Calculated properties

We ran DFT (PBEsol) on monoclinic Mo6TaNb2 (C2/m, monoclinic) and found that its D(E) averaged from about 0.4 eV below to about 0.4 eV above EF is 0.535 states/eV per atom. When Hf2FeIr2CoGa2 (P-4m2) is calculated with N12 (remark: doubtful), the D(E) averaged from about 0.4 eV below to about 0.4 eV above EF is 0.446 states/eV per atom and the spin polarization near the Fermi level is 5.32 %. We ran DFT (PBEsol) on rhombohedral Ni3Pt2 (R-3m, rhombohedral) and found that its D(E) averaged from about 0.4 eV below to about 0.4 eV above EF is 1.440 states/eV per atom, its spin polarization near the Fermi level is -56.20 % and its maximum spin magnetic moment on a single atom is 0.769 μ_B. We ran HSE06 hybrid DFT on a neutral Y vacancy (next to 4 Cu and 8 Si) in orthorhombic CuYSi (Pmmm, orthorhombic) (periodic cell with 24 atoms) and found that its D(E) averaged from about 0.4 eV below to about 0.4 eV above EF is 0.394 states/eV per atom. We ran r2SCAN+SOC on Ag substituting for Sc in Sc2C (P-3m1) (1 in 18) and found that its D(E) averaged from about 0.4 eV below to about 0.4 eV above EF is 0.636 states/eV per atom. We ran DFT (PBEsol) on neutral antisite Mn on the Fe sublattice (next to 12 Ni) in orthorhombic Ni8Fe3Mn (F222, orthorhombic) (periodic cell with 36 atoms) and found that its D(E) averaged from about 0.4 eV below to about 0.4 eV above EF is 1.114 states/eV per atom, its spin polarization near the Fermi level is -22.77 %, its net spin magnetization integrated over the cell is 47.74 μ_B and its maximum spin magnetic moment on a single atom is 3.088 μ_B. We ran BEEF-vdW on L10 AuCu (P4/mmm) and found that its D(E) averaged from about 0.4 eV below to about 0.4 eV above EF is 0.272 states/eV per atom. We ran optPBE-vdW on Fe at the Co position (site 1 of 5) in trigonal Co5Ir2Ru3 (P3m1, trigonal) (Fe doping level: 20%) and found that its D(E) averaged from about 0.4 eV below to about 0.4 eV above EF is 1.200 states/eV per atom, its spin polarization near the Fermi level is -9.65 %, its net spin magnetization integrated over the cell is 7.982 μ_B and its maximum spin magnetic moment on a single atom is 2.425 μ_B. When Te at the P position (4-fold site) in orthorhombic Rh2LaP2 (Fmmm, orthorhombic) (1 in every 12 substituted) is calculated with r2SCAN meta-GGA, the D(E) averaged from about 0.4 eV below to about 0.4 eV above EF is 0.425 states/eV per atom. We ran r2SCAN meta-GGA on Hf3FePt12 (P4/mmm) and found that its D(E) averaged from about 0.4 eV below to about 0.4 eV above EF is 0.388 states/eV per atom, its spin polarization near the Fermi level is -24.28 % and its maximum spin magnetic moment on a single atom is 3.706 μ_B. When trigonal AlCu2Ag2 (P3m1, trigonal) is calculated with PBEsol+D3(BJ), the D(E) averaged from about 0.4 eV below to about 0.4 eV above EF is 0.297 states/eV per atom. When tetragonal Pd2PtHf (P4/mmm, tetragonal) is calculated with r2SCAN meta-GGA, the D(E) averaged from about 0.4 eV below to about 0.4 eV above EF is 0.316 states/eV per atom. When monoclinic La3GeN (C2/m, monoclinic) is calculated with r2SCAN+SOC, the D(E) averaged from about 0.4 eV below to about 0.4 eV above EF is 0.706 states/eV per atom. We ran DFT (PBEsol) on beta-strontium disilicide and found that its D(E) averaged from about 0.4 eV below to about 0.4 eV above EF is 0.290 states/eV per atom. When Ta at the Nb position in A15 InNb3 (1 in every 24 substituted) is calculated with HSE06 hybrid DFT (remark: doubtful: the cells may differ in a second way, such as a distortion that only some of them made, so their differences needn't come from the stated change), the D(E) averaged from about 0.4 eV below to about 0.4 eV above EF is 0.862 states/eV per atom. When Li at the Co position in full-Heusler AlFeCo2 (Li doping level: 25%) is calculated with DFT-LDA, the D(E) averaged from about 0.4 eV below to about 0.4 eV above EF is 0.562 states/eV per atom, the spin polarization near the Fermi level is -22.14 %, the net spin magnetization integrated over the cell is 8.098 μ_B and the maximum spin magnetic moment on a single atom is 2.575 μ_B.